{"formula": "low quartz (O2Si)", "case": "N replacing O paired with P replacing Si, most stable configuration of each charge state", "xc": "HSE06", "remark": "not checked against measurements", "minimum principal component of the elastic dipole tensor for q = 0 (positive = expansive) [eV]": -2.8, "second-largest principal component of the elastic dipole tensor for charge state 0 (positive if the defect expands the lattice) [eV]": -1.0, "elastic dipole tensor, max. principal value (q = 0, > 0 for expansion) [eV]": 0.4}
{"formula": "4H-CSi", "case": "Cl replacing C paired with interstitial F, most stable configuration of each charge state", "xc": "HSE06", "remark": "not checked against measurements", "lowest eigenvalue of the elastic dipole tensor in charge state +2, with the Fermi level at the VBM (positive for lattice expansion) [eV]": 19.2, "middle principal elastic dipole moment at charge +2, Fermi level at VBM (sign convention: positive expands the crystal) [eV]": 25.2, "highest elastic dipole principal value for the defect with charge +2, Fermi level at the top of the valence band (expansion positive) [eV]": 31.6}
{"formula": "m-HfO2", "case": "F replacing O, most stable configuration of each charge state", "xc": "r2SCAN", "remark": "not checked against measurements", "lowest eigenvalue of the elastic dipole tensor in charge state -1, with the Fermi level at the VBM (positive for lattice expansion) [eV]": -0.3, "middle principal elastic dipole moment at charge -1, Fermi level at VBM (sign convention: positive expands the crystal) [eV]": 2.7, "highest elastic dipole principal value for the defect with charge -1, Fermi level at the top of the valence band (expansion positive) [eV]": 10.7}
{"formula": "Nb", "case": "interstitial B, in the energetically most favorable arrangement on its migration route", "xc": "PBEsol", "remark": "this method missed its lab check", "minimum principal component of the elastic dipole tensor (positive = expansive) [eV]": 9.6, "middle principal value of the elastic dipole tensor Pij (positive = expands the crystal) [eV]": 9.6, "largest principal value of the elastic dipole tensor (positive for lattice expansion) [eV]": 17.6}
{"formula": "wurtzite AlN", "sg": "P63mc", "case": "Si on Al's site next to a vacancy of Al, in its lowest form at each charge", "xc": "HSE06", "remark": "not checked against measurements", "minimum principal component of the elastic dipole tensor for q = 0 (positive = expansive) [eV]": -1.3, "second-largest principal component of the elastic dipole tensor for charge state 0 (positive if the defect expands the lattice) [eV]": -0.1, "elastic dipole tensor, max. principal value (q = 0, > 0 for expansion) [eV]": 3.2}
{"formula": "β-Ga2O3", "case": "Ga vacancy paired with interstitial H, most stable configuration of each charge state", "xc": "HSE06", "remark": "not checked against measurements", "lowest eigenvalue of the elastic dipole tensor in charge state -2, with the Fermi level at the VBM (positive for lattice expansion) [eV]": -14.4, "middle principal elastic dipole moment at charge -2, Fermi level at VBM (sign convention: positive expands the crystal) [eV]": 3.9, "highest elastic dipole principal value for the defect with charge -2, Fermi level at the top of the valence band (expansion positive) [eV]": 9.5}
{"formula": "B20 CoSi", "case": "Ir replacing Co", "xc": "r2SCAN", "remark": "not checked against measurements", "minimum principal component of the elastic dipole tensor (positive = expansive) [eV]": 9.7, "middle principal value of the elastic dipole tensor Pij (positive = expands the crystal) [eV]": 9.7, "largest principal value of the elastic dipole tensor (positive for lattice expansion) [eV]": 10.6}
{"formula": "C", "sg": "Fd-3m", "case": "interstitial vanadium (V, which isn't a vacancy), in the lowest form on its migration path", "xc": "HSE06", "remark": "a rival form or path lies close; the same calculation in r2SCAN missed its lab check", "minimum principal component of the elastic dipole tensor for q = 0 (positive = expansive) [eV]": 20.5, "second-largest principal component of the elastic dipole tensor for charge state 0 (positive if the defect expands the lattice) [eV]": 46.4, "elastic dipole tensor, max. principal value (q = 0, > 0 for expansion) [eV]": 96.0}